Calculated properties

Compound & Symmetry & System & Method & Remark & Result \\
\hline
intermetallic LaYAgAl & F4̄3m, no. 216 & - & HSE & - & density of states within about 0.2 eV of the Fermi level 0.659 states/eV per atom; mean Fermi velocity 2.999 10⁵ m/s \\
barium iridium oxide (Ba₂Ir₃O₈) & C2/m, no. 12 & neutral Ba vacancy defect (Vac_Ba), 26-atom cell, from the pure elements & HSE & doubtful: it includes the strain energy of another functional's geometry & formation energy 6.6 eV \\
BaP₂O₄H₄ & Ccce, no. 68 & N substitutional on O (N_O), 1 in 16 & r2SCAN0 & doubtful & computed widest gap near the Fermi level 3.928 eV \\
Ba₂HgAsBi & Cmc2₁, no. 36 & (100) slab, 9.6 Å film & HSE & - & computed band gap 0.6 eV \\
SnVS₂Se₂ & P3̄m1, no. 164 & Ga substitutional on vanadium (Ga_V), 1 in 4 & rVV10 & - & substitution energy 1.2 eV \\
Mg4PdBi & C2/c & - & PET-OMat-S (machine-learned potential) & - & formation energy -0.3 eV per atom \\
cesium rubidium mercury telluride (CsRbHgTe) & F4̄3m, no. 216 & Sb substitutional on Te (Sb_Te), 1 in 8 & TASK & doubtful: differences from other cells or methods may come from unequal k-meshes, smearings or other settings & largest spin moment on one atom 0.296 μB \\
indium gallium tin phosphide (In₁₂Ga₂SnP₁₃) & R3, no. 146 & - & r²SCAN & - & lattice constant a 10.99 Å; lattice constant c 20.51 Å \\
thallium gallium fluoride (TlGaF₆) & R3̄, no. 148 & Zn substitutional on Ga (Zn_Ga), 1 in 4 & HSE & doubtful: the run may have ended in a false, metastable or unconverged electronic or spin state & computed widest gap near the Fermi level 3.800 eV; computed gap between filled and empty levels 0.000 eV; largest spin moment on one atom 0.215 μB \\
ordered VCl₁.₅Br₁.₅ & P6̄2m, no. 189 & Mg substitutional on vanadium (Mg_V), 1 in 6 & BEEF-vdW & - & density of states within about 0.4 eV of the Fermi level 0.565 states/eV per atom; spin polarisation near the Fermi level 98.47 %; net spin moment of the cell 9 μB; largest spin moment on one atom 1.884 μB \\
MgPb6S7 & C2/m & (001) surface, 9.1 Å film & LAK & - & ionization potential 4.8 eV \\
Co3Si7 & Im-3m & Ge substituting for Si (4-fold site), 1 in 28 & r²SCAN & - & substitution energy 0.4 eV \\
intermetallic ScFe₅Ga₇ & Cm, no. 8 & neutral Sc on the Ga site (Sc_Ga) (next to 5 Fe, 5 Ga and 2 Sc), 26-atom cell & HSE & - & density of states within about 0.4 eV of the Fermi level 0.306 states/eV per atom; spin polarisation near the Fermi level -17.60 %; net spin moment of the cell 24.28 μB; largest spin moment on one atom 2.968 μB \\
ScNa₂SbS₄ & P2/m, no. 10 & - & PET-OMat-S+D3(BJ) (machine-learned potential) & - & elastic Debye temperature 393.5 K \\
Zn₄CdS₂Te₃ & R3m, no. 160 & - & HISS+SOC & - & computed smallest direct gap 1.361 eV; hole mass (harmonic mean over directions) 0.262 m_e \\
nickel zirconium germanide (Ni₂Zr₃Ge₄) & C2/m, no. 12 & neutral Zr vacancy defect (Vac_Zr) (8-fold site), 27-atom cell & r²SCAN & - & density of states within about 0.4 eV of the Fermi level 0.484 states/eV per atom \\
ruthenium boride (Ru₂B₃) & P6₃/mmc, no. 194 & Al substitutional on B (Al_B) (6-fold site), 1 in 24 & optB86b-vdW & doubtful: it includes the strain energy of another functional's geometry & substitution energy 1.6 eV \\
intermetallic Zr₃Nb₃Sn₂Pb & P6̄2m, no. 189 & - & GGA-PBEsol & - & volume 21 Å³ per atom \\
Ti2HgBr4 & C2/m & neutral Hg-on-Ti antisite, 28-atom cell & GGA-PBEsol & doubtful & computed gap between filled and empty levels 0.252 eV \\
RuMn₂C₆N₆ & P3̄1m, no. 162 & neutral Ru on the Mn site (Ru_Mn), 30-atom cell, from the pure elements & HSE & - & formation energy 3.0 eV \\
calcium gold aluminum germanide (Ca₃AuAl₃Ge₂) & P31m, no. 157 & neutral Al vacancy defect (Vac_Al), 27-atom cell & GGA-PBEsol & - & density of states within about 0.4 eV of the Fermi level 0.278 states/eV per atom \\
thortveitite-type Sc₂Ge₂O₇ & C2/m, no. 12 & Ni substitutional on Ge (Ni_Ge), 1 in 8 & GGA-PBEsol & - & net spin moment of the cell 4 μB; largest spin moment on one atom 1.948 μB \\
indium gallium aluminum antimonide (InGa₃Al₂Sb₆) & C2, no. 5 & neutral Ga on the Al site (Ga_Al) (site 2 of 2), 36-atom cell, from the pure elements & HSE & doubtful: it includes the strain energy of another functional's geometry & formation energy 0.1 eV \\
Rb2AgLiTe2 & P-4m2 & - & PET-MAD-S 1.6 (machine-learned potential) & - & elastic constant C44 9.69 GPa; Poisson's ratio (Hill average) 0.279; longitudinal speed of sound in a polycrystal 2.870 km/s; transverse speed of sound in a polycrystal 1.589 km/s; elastic Debye temperature 165.2 K \\